DFT results

## amorphous InGaZnO₄ cooled from the melt at 270 K/ps, H atom (of a hydroxyl; nearest O at 0.966 and 2.48 Å; its O has Ga at 2.05 Å (which has 5 O), Ga at 2.10 Å (5 O), Zn at 2.18 Å (4 O)) at interstitial H (charge -1; as a hydroxyl; nearest metals Ga at 2.5 Å, Ga at 2.6 Å, Zn at 2.6 Å, Ga at 2.8 Å and Zn at 2.9 Å)
LAK on r2SCAN geometries results
remark: such values missed their lab check, which had only other elements; a learned potential made the glass; it may ionize in a larger cell; metals trap two of the electrons, and in HSE06 such forms are almost never as stable as charge +1
C_Q(²H): 0.301 MHz
electric field gradient asymmetry parameter: 0.04